Ti(N(CH<sub>3</sub>)<sub>2</sub>)4* → Ti(N(CH<sub>3</sub>)<sub>2</sub>)3* + N(CH<sub>3</sub>)<sub>2</sub>* on Si-terminated C54-TiSi<sub>2</sub>(111) with 5.5 I nm⁻² preadsorbed (surface cell area 1.82 nm²) was studied in RPBE//rev-vdW-DF2 (remark: the barrier may be too high, as the path starts above the reactants' lowest state; the layer rearranges into a higher form than its reference, and a lower one may exist; the clean surface was searched harder than the layer; it binds differently on the clean surface), where its ΔE<sub>a</sub>,app (covered − clean), with gas-phase reference states equals 1.18 eV.
Within r²SCAN+rVV10//rev-vdW-DF2, the dissociation of adsorbed HCOOH to adsorbed CHOH and O on Rh(211) with 1.7 preadsorbed acetylacetonate ligands per nm² (1.78 nm² cell, acac: acetylacetonate) (remark: the same calculation in rev-vdW-DF2 missed its lab check on clean surfaces' barriers; the slab's lower magnetic state isn't used; the clean surface's cell may differ in width) is found to have a ΔE<sub>a</sub>,app (covered − clean), with gas-phase reference states of 0.12 eV.
Within rev-vdW-DF2, the conversion of adsorbed HCOOH to adsorbed COOH plus adsorbed hydrogen on Ru(10-15) covered beforehand by 1.2 DMBD per nm² (1.69 nm² cell, dmbd: 2,3-dimethylbutadiene) (remark: this method missed its lab check on clean surfaces' barriers; the clean surface was searched harder than the layer; the clean surface's cell may differ in width; the clean surface's value is doubtful) is found to have a ΔE<sub>a</sub>,app (covered − clean), with gas-phase reference states of 0.26 eV.
the reaction Al(C2H5)3* → Al(C2H5)2* + C2H5* on Al-terminated RuAl(100) precovered with 7.4 CO per nm² (1.07 nm² cell) was studied in RPBE//rev-vdW-DF2 (remark: the barrier may be too high, as the path starts above the reactants' lowest state; the surface itself rearranges; the layer rearranges into a higher form than its reference, and a lower one may exist; an earlier saddle may be higher; it binds differently on the clean surface), where its ΔE<sub>a</sub>,app (covered − clean), with gas-phase reference states equals 2.17 eV.